First-principles data

[r²SCAN] PSc2Se [R-3m]: mean atomic volume = 19.6 Å3/atom